Calculated properties

crystal; space group; system; theory; remark; result
H2Rb2S; C2/c, monoclinic; -; DFT-PBEsol; -; volume per atom 22.6 A^3/atom
Ba2O6ScSn; Fm-3m, cubic; -; PET-OMAD-S (machine-learned potential); -; "polycrystalline longitudinal sound velocity 6.035 km/s; S-wave velocity of the polycrystalline material 3.369 km/s; ΘD (elastic) 461.1 K"
Sc2H2ClBr3; P3m1; -; r2SCAN+D3(BJ); -; calculated min. direct gap 3.019 eV
Au3Cu2Sn; R32, rhombohedral; -; r2SCAN+SOC; -; N(E) within ~0.2 eV of EF 0.360 states/eV per atom
Cu4Zn5; I4/mmm, tetragonal; fixed Au5Cu4 cell; DFT-HSE06; doubtful: it relaxed to a cell whose proportions differ from the given one's by over 8%; N(E) within ~0.2 eV of EF 0.228 states/eV per atom
Cs4Pt2S2SeTe; Cm, monoclinic; -; DFT (LDA); -; volume per atom 29.7 A^3/atom
AsBr2ClSr3; P4/mmm, tetragonal; -; DFT-PBEsol; -; static k value 11.0
AlGa2N5Sc2; R3m, rhombohedral; external pressure of 6 GPa; r2SCAN+D3(BJ)-ATM; -; "direction-averaged optical dielectric constant 7.796; direction-averaged n(0) 2.792"